Q: What does RPBE at r2SCAN's lattice give for Mg$_{Si}$ in 4H-SiC (4H polytype, charge +1, C3v symmetry, local vibrational mode: the 2nd highest of 3, mostly of atoms other than the defect's Mg, degenerate, in a phonon gap) (remark: its lab check passed, but had no case like this)?
A: The mode frequency (harmonic) is 644 1/cm.

Q: What does r2SCAN+rVV10 give for the band of the bend of OH bonded to two Hf (the higher in wavenumber of 2 such; 2 modes per cell) at the reacting site before the step O-H* + MoOCl4 → O-MoOCl3* + HCl on hydroxylated m-HfO$_2$($\bar{1}$11) with 2.3 terminal and 2.3 bridging OH groups per nm² (cell covering 1.3 square nanometres) (remark: such values missed their lab check in r2SCAN+rVV10; other bonds also changed, which the equation doesn't show)?
A: The intensity-weighted average harmonic wavenumber is 1084 1/cm and the harmonic wavenumber ν̃ of the deuterated analogue (D instead of H) is 786 1/cm.